Simulation summary

| Formula | Space group | Case | Functional | Remark | Result |
|---|---|---|---|---|---|
| Sr6CdZr(BO3)6 | R-3 | - | r2SCAN meta-GGA | without LO-TO splitting | highest optical phonon frequency at Γ 1340 cm^-1 |
| kalicinite (KHCO3) | - | - | r2SCAN+rVV10 | - | root-mean-square displacement of K along one axis at 0 K 0.061 Å; root-mean-square displacement of H along one axis at 0 K 0.123 Å; root-mean-square displacement of C along one axis at 0 K 0.060 Å; root-mean-square displacement of O along one axis at 0 K 0.072 Å |
| TlCuPS3 | P21/c | holes | r2SCAN with spin–orbit coupling | The holes are so heavy that they may hop rather than move in bands, which the calculation assumes | Seebeck coefficient at 600 K and a carrier concentration of 1e+18 cm⁻³ 776 μV K⁻¹; Seebeck coefficient at 600 K and a carrier concentration of 1e+19 cm⁻³ 577 μV K⁻¹; Seebeck coefficient at 600 K and a carrier concentration of 1e+20 cm⁻³ 379 μV K⁻¹; Seebeck coefficient at 600 K and a carrier concentration of 1e+21 cm⁻³ 180 μV K⁻¹ |
| calcium platinum oxide Ca2PtO4 | Pbam, No. 55 | - | r2SCAN meta-GGA | - | optical dielectric constant 4.83; ionic dielectric constant 6.14; RI 2.20; birefringence magnitude 0.377; normal-incidence reflectivity from ε_∞ 0.140; electronic polarizability 11.8 Å³ per formula unit |